Task: estimate the optB88-vdW//rev-vdW-DF2 result for the (112) surface of MoSi2 in I4/mmm (outer planes as cut: Si/Mo/Si/Si at depths of 0.0/0.6/1.3/2.0 Å, axes: 3.2 × 3.2 × 7.9 Å) (remark: not checked against measurements).
Answer: γ_surf 2.38 J/m2

Q: What does r²SCAN on r²SCAN+rVV10 geometries give for a slab model of the antipolar orthorhombic Pbca Hf0.5Zr0.5O2 (010) surface (free-standing, 6 cation layers) (indexed on a 10.0 × 5.2 × 5.1 Å cell, Hf and Zr in alternate planes, in-plane lattice relaxed, with areas as cut, bare) (remark: not checked against measurements)?
A: The γ_surf (mean of both faces) is 1.80 J/m2, the energy with respect to the bulk monoclinic (P21/c) phase is 515.3 meV per cation, the total energy of the corresponding bulk phase relative to the bulk m-phase (P21/c) is 40.9 meV per cation and the absolute vacuum-level difference between the two surfaces is 0.84 eV.

Task: estimate the PBEsol on r²SCAN+rVV10 geometries result for a substrate-free ZrO2 film with a thickness of 8 cation layers, cut parallel to the (110) plane of the polar Pca21 crystal (polar axis: c, adsorbed HCl: 1 per face, cell area: 37 Å²) (remark: not checked against measurements).
Answer: γ_surf (mean of both faces, relative to the crystal and free HCl at 0 K) 0.50 J/m2, relative energy ΔE taking the bulk m-phase (P21/c) and isolated HCl at 0 K as zero 196.2 meV per cation, total energy of the corresponding bulk phase relative to the bulk m-phase (P21/c) 52.3 meV per cation and E_ads per HCl on the clean slab (negative if exothermic) -2.390 eV

Q: What does PBEsol on r²SCAN+rVV10 geometries give for an unsupported (0001) nanosheet of 3 cation layers taken from the wurtzite polymorph of AlN (P6_3mc) (2×2 slab model with a 33 Å² cross section, F⁻/H⁺ added to the positive/negative side, 3 per side) (remark: not checked against measurements)?
A: The γ_surf (mean of both faces, relative to the crystal and free HF at 0 K) is -0.05 J/m2 and the energy relative to bulk wurtzite (P63mc) and isolated HF at 0 K is -18.4 meV per cation.

Task: estimate the PBEsol on r²SCAN+rVV10 geometries result for a substrate-free HfO2 film with a thickness of 4 cation layers, cut parallel to the (111) plane of the polar Pca21 crystal (4 adsorbed H2O per face in a 45 Å² cell, negative face given 1 H⁺ taken from the positive face, polar direction c) (remark: not checked against measurements).
Answer: γ_surf (mean of both faces, relative to the crystal and free H2O at 0 K) -0.41 J/m2, relative energy ΔE taking the bulk m-phase (P21/c) and isolated H2O at 0 K as zero -84.3 meV per cation, total energy of the corresponding bulk phase relative to the bulk m-phase (P21/c) 60.0 meV per cation and change in total energy per cell when the adsorbate-free film takes up H2O (negative if stabilizing) -10.079 eV

Task: estimate the PBEsol on r²SCAN+rVV10 geometries result for a free-standing (001) film of 10 cation layers cut from rutile (P42/mnm) TiO2 (2×2 cell, with 2 × (O replaced by 2 F) on each face per 84 Å² cell) (remark: not checked against measurements).
Answer: γ_surf (mean of both faces, relative to the crystal and free HF and H2O at 0 K) 0.52 J/m2, ΔE_rxn per O exchanged for 2 F (clean-slab reference, HF consumed, H2O formed, negative if favored) -2.067 eV and absolute vacuum-level difference between the two surfaces 0.00 eV

Task: estimate the DFT-PBEsol result for the (331) surface of Rh in Fm-3m (unreconstructed, vicinal to (111)) (remark: not checked against measurements).
Answer: γ_surf 2.82 J/m2

Q: What does PBEsol on r²SCAN+rVV10 geometries give for the 6-cation-layer free-standing (100) slab of C2/m θ-Al2O3 (hkl for a 11.8 × 2.9 × 5.6 Å cell, 2×1 in-plane cell, +1 NH3 per face per 33 Å²) (remark: not checked against measurements)?
A: The γ_surf (mean of both faces, relative to the crystal and free NH3 at 0 K) is 0.32 J/m2, the formation energy from bulk corundum (α, R-3c) and free NH3 molecules at 0 K is 148.7 meV per cation, the energy of the crystal that it was cut from relative to the bulk α (corundum, R-3c) phase is 94.7 meV per cation and the E_ads per NH3 on the clean slab (negative if exothermic) is -0.837 eV.

Task: estimate the r²SCAN on r²SCAN+rVV10 geometries result for a free-standing (10-10) film of 6 cation layers cut from wurtzite (P63mc) ZnO (2×1 cell, with 2 × (O replaced by NH) on each face per 34 Å² cell) (remark: not checked against measurements; unsure, as the film's gap is nearly or fully closed in r2SCAN+rVV10).
Answer: γ_surf (mean of both faces, relative to the crystal and free NH3 and H2O at 0 K) 1.61 J/m2, energy relative to the bulk wurtzite (P63mc) phase and free NH3 and H2O at 0 K 280.9 meV per cation and E(products) − E(reactants) per O replaced by NH when the bare slab reacts with NH3 and liberates H2O 0.514 eV

Task: estimate the r²SCAN+rVV10//rev-vdW-DF2 result for the (10-11) surface of Pd2Si in P-62m (outer planes as cut: PdSi/Si/Pd/Pd at depths of 0.0/0.5/0.7/1.2 Å) (remark: not checked against measurements).
Answer: γ_surf (at mid-range chemical potentials) 1.94 J/m2

Task: estimate the optB88-vdW//rev-vdW-DF2 result for the (211) surface of Pt2Si in I4/mmm (outer planes as cut: Pt/Si/Pt/Pt at depths of 0.0/0.4/0.8/1.7 Å, axes: 4.0 × 4.0 × 6.0 Å) (remark: not checked against measurements).
Answer: γ_surf 1.86 J/m2

Q: What does optB88-vdW//rev-vdW-DF2 give for the (10-11) surface of WAl5 in P6322 (outer planes as cut: Al/Al/Al/Al at depths of 0.0/0.3/0.6/0.9 Å, number 1 by rising energy of 2 such terminations, which differ deeper down) (remark: not checked against measurements)?
A: The γ_surf (at mid-range chemical potentials) is 1.41 J/m2.